First-principles data

Within PBEsol on HSE06 geometries, interstitial Be in c-Si (charge +1, spin 1/2, about D3d symmetry, nucleus: Si with 4 Si at 2.35 to 2.36 Å, 5.92 Å from the atom with the most spin, mean of 2 alike) (remark: rough, as it's sensitive to the k-mesh; the isotropic part lacks core polarization) is found to have an isotropic part of the ²⁹Si hyperfine tensor of -5.42 MHz and a ²⁹Si dipolar hyperfine coupling T (A∥ = a_iso + 2T) of -0.57 MHz. Hf incorporated on the Si sublattice adjacent to Al incorporated on the Si sublattice in α-quartz SiO2 (space group P3221) (charge 0, spin 1/2, about C1 symmetry, nucleus: Si with 4 O at 1.60 to 1.62 Å, 5.46 Å from the atom with the most spin) was studied in HSE06 hybrid DFT (remark: HSE06, which gave the structure, may spread the hole too far; the isotropic part lacks core polarization), where its isotropic part of the ²⁹Si hyperfine tensor equals 0.76 MHz and its ²⁹Si dipolar hyperfine coupling T (A∥ = a_iso + 2T) equals -0.23 MHz. Pt incorporated on the Si sublattice in 4H-SiC (4H polytype, charge -1, spin 3/2, on the hexagonal site of Si, about C3v symmetry, nucleus: Si with 4 C at 1.84 to 1.90 Å, 3.09 Å from the atom with the most spin, mean of 6 alike) was studied in r²SCAN on HSE06 geometries (remark: the isotropic part lacks core polarization), where its isotropic part of the ²⁹Si hyperfine tensor equals -2.10 MHz and its ²⁹Si dipolar hyperfine coupling T (A∥ = a_iso + 2T) equals -0.26 MHz. Re incorporated on the Si sublattice in zinc blende SiGe (space group F-43m) (an ordered alloy, charge +1, spin 1, about Td symmetry, nucleus: Si with 4 Ge at 2.40 Å, 7.85 Å from the atom with the most spin, mean of 12 alike) was studied in PBEsol on HSE06 geometries (remark: another electronic state than HSE06's; not a gapped ground state in this method; the isotropic part lacks core polarization), where its isotropic part of the ²⁹Si hyperfine tensor equals -0.20 MHz and its ²⁹Si dipolar hyperfine coupling T (A∥ = a_iso + 2T) equals 0.09 MHz. Within r²SCAN on HSE06 geometries, N incorporated on the O sublattice adjacent to N incorporated on the O sublattice in HfSiO4 (space group I41/amd) (charge -1, spin 1/2, about C1 symmetry, nucleus: Si with 3 O at 1.62 to 1.63 Å and 1 N at 1.70 Å, 1.7 Å from the atom with the most spin) (remark: this charge is never the stable one; the isotropic part lacks core polarization) is found to have an isotropic part of the ²⁹Si hyperfine tensor of 31.1 MHz and a ²⁹Si dipolar hyperfine coupling T (A∥ = a_iso + 2T) of 0.96 MHz. P incorporated on the Si sublattice adjacent to B incorporated on the Si sublattice in Si2N2O (space group Cmc21) (charge -1, spin 1/2, about C1 symmetry, nucleus: Si with 1 O at 1.63 Å and 3 N at 1.71 to 1.74 Å, 3.16 Å from the atom with the most spin) was studied in PBEsol on HSE06 geometries (remark: this charge is never the stable one; the isotropic part lacks core polarization), where its isotropic part of the ²⁹Si hyperfine tensor equals -69.5 MHz and its ²⁹Si dipolar hyperfine coupling T (A∥ = a_iso + 2T) equals -3.63 MHz.